Ga3Ir4La2Sb (No. 115) was studied in r2SCAN meta-GGA, where its nearest neighbours (Ir–Ga) equals 2.48 Å, its nearest neighbours (Ir–Sb) equals 2.59 Å and its nearest neighbours (La–Ir) equals 3.24 Å.
Pt3PdBa9 (No. 11) was studied in r2SCAN meta-GGA, where its nearest neighbours (Ba–Pt) equals 3.07 Å and its nearest neighbours (Ba–Pd) equals 3.20 Å.
Within r²SCAN+rVV10, UTeBr3 (No. 13) is found to have a nearest neighbours (U–Br) of 2.69 Å and a nearest neighbours (Te–Te) of 2.70 Å.
Within r²SCAN+rVV10, La5AuS4 (C2/m) is found to have a nearest neighbours (La–S) of 2.92 Å and a nearest neighbours (La–Au) of 3.04 Å.
Ga4CoY (No. 51) was studied in r2SCAN meta-GGA, where its nearest neighbours (Co–Ga) equals 2.27 Å and its nearest neighbours (Y–Co) equals 2.88 Å.
Within r²SCAN+rVV10, AlAsBr6 (No. 12) is found to have a nearest neighbours (Al–Br) of 2.25 Å and a nearest neighbours (As–Br) of 2.32 Å.
Within r2SCAN meta-GGA, V6BaK4O18 (No. 161) is found to have a nearest neighbours (V–O) of 1.64 Å, a nearest neighbours (K–O) of 2.74 Å and a nearest neighbours (Ba–O) of 2.77 Å.
PtSc2Si (No. 11) was studied in r2SCAN meta-GGA, where its nearest neighbours (Pt–Si) equals 2.59 Å and its nearest neighbours (Sc–Pt) equals 2.77 Å.
Within r2SCAN meta-GGA, InMgSc (No. 156) is found to have a nearest neighbours (Mg–In) of 2.96 Å, a nearest neighbours (Sc–In) of 2.96 Å and a nearest neighbours (Sc–Mg) of 3.07 Å.
WCaNa2F8 (No. 47) was studied in r²SCAN+U, where its nearest neighbours (W–F) equals 2.04 Å, its nearest neighbours (Ca–F) equals 2.26 Å and its nearest neighbours (Na–F) equals 2.26 Å.
BeTlKF6 (No. 11) was studied in r2SCAN meta-GGA, where its nearest neighbours (Be–F) equals 1.53 Å, its nearest neighbours (Tl–F) equals 2.21 Å and its nearest neighbours (K–F) equals 2.72 Å.
Within r2SCAN meta-GGA, Mo4TlK5O16 (No. 10) is found to have a nearest neighbours (Mo–O) of 1.72 Å, a nearest neighbours (Tl–O) of 2.22 Å and a nearest neighbours (K–O) of 2.57 Å.
Within r²SCAN+U, NpMnSr2O6 (No. 14) is found to have a nearest neighbours (Np–O) of 2.07 Å, a nearest neighbours (Mn–O) of 2.14 Å and a nearest neighbours (Sr–O) of 2.52 Å.
Y3MgIn (Cmcm) was studied in r2SCAN meta-GGA, where its nearest neighbours (Y–In) equals 3.26 Å and its nearest neighbours (Y–Mg) equals 3.26 Å.
C16H12FeN6S4 (No. 14) was studied in r²SCAN+rVV10, where its nearest neighbours (N–H) equals 1.03 Å, its nearest neighbours (C–H) equals 1.08 Å, its nearest neighbours (C–N) equals 1.17 Å, its nearest neighbours (C–C) equals 1.36 Å, its nearest neighbours (C–S) equals 1.62 Å and its nearest neighbours (Fe–N) equals 2.06 Å.
IrCeLiH6 (No. 216) was studied in r2SCAN meta-GGA, where its nearest neighbours (Ir–H) equals 1.70 Å, its nearest neighbours (Ce–H) equals 2.55 Å and its nearest neighbours (Li–H) equals 2.55 Å.